Calculated properties

When lanthanum gallium nitride (La₂GaN₃) (C2/c, monoclinic) is calculated with HSE06, the calculated smallest direct gap is 2.791 eV.
When Ga substituting for In in Ni3In (P63/mmc) (1 in 6) is calculated with BLYP (remark: doubtful: the average over energy may be far from the value at the Fermi level itself, and can even change the other way), the spin polarisation near the Fermi level is -19.31 %.
When Cd_Al in magnesium silver aluminum telluride (Mg₂AgAlTe₄) (I4̄2m, tetragonal) (1 out of 5) is calculated with r²SCAN+rVV10, the substitution energy is 1.32 eV.
We ran r2SCAN on ordered In₀.₂₅Al₀.₆₂₅Ga₀.₁₂₅P₀.₇₅Sb₀.₂₅ (Pm, monoclinic) and found that its volume is 23.8 Å³ per atom.
When a substitutional vanadium impurity at the Ge site in scheelite hafnium germanate (1 out of 4) is calculated with HSE06, the calculated gap between filled and empty levels is 2.939 eV, the net spin moment of the cell is 1 μB and the largest spin moment on one atom is 0.805 μB.
We ran r2SCAN on neutral La_Ag in intermetallic La₂RhAgBi₄ (P4̄m2, tetragonal) (32-atom cell, chemical potentials of the pure elements) (remark: doubtful: the cell's symmetry or starting geometry may have kept it from a lower structure) and found that its formation energy is -0.36 eV.
When the (112̄0) face of tin mercury sulfide (SnHgS₂) (R3̄m, rhombohedral) (t_film = 3.6 Å) is calculated with HSE06, the calculated smallest direct gap is 2.746 eV.
We ran r2SCAN on neutral V_Zr in a sheet of zirconium monochloride (supercell of 36 atoms) and found that its height between the outermost atoms is 6.205 Å, its mean outward shift of the defect site's first shell of neighbours is -0.056 Å and its largest shift of a host atom is 0.137 Å.
When neutral Ga_Sc in intermetallic ScV₂Ga₄ (I4/mmm, tetragonal) (28-atom cell, chemical potentials of the pure elements) is calculated with HSE06 (remark: doubtful: it includes the strain energy of another functional's geometry), the formation energy is 3.12 eV.
We ran PET-MAD-S 1.6 (machine-learned potential) on the CoHO₂(101̄0) surface (R3̄m, rhombohedral) (t_film = 4.1 Å) and found that its surface energy is 2.35 J/m².
We ran PBEsol on a slab cut parallel to the (110) plane of intermetallic CrRuIrGa (~10 Å thick) (remark: not the ground state) and found that its lattice constant a is 4.218 Å, its lattice constant b is 5.965 Å, its mean distance to the nearest neighbour is 2.512 Å and its height between the outermost atoms is 8.970 Å.
When a 2D slab of AsBrS (P2₁/m, monoclinic) (1 monolayer) is calculated with rVV10, the formation energy is -0.40 eV per atom.